Calculated properties

According to r²SCAN, intermetallic Nb2Pd4InGa (Pmmm) (+2.25% shear strain between [001] and [100]) has a calculated Eg of 0.00 eV.
According to GGA-PBEsol, PbGeTeO6 (P-6c2) has a calculated Eg of 2.09 eV.
According to DD-RSH-CAM, C8H2I4O4 (C2/m) (at 4.5 GPa) has a calculated Eg of 3.39 eV.
At the rSCAN level, intermetallic Co3Pt2 (P-3m1) shows a calculated Eg of 0.00 eV.